First-principles data

Si-I, Mn_Si, charge -2, spin 5/2, about Td symmetry, nucleus: Si with 4 Si at 2.35 to 2.36 Å, 7.71 Å from the atom with the most spin, mean of 12 alike by DD-PBE0 on HSE06 geometries → Voronoi spin population of the atom 0.004 electrons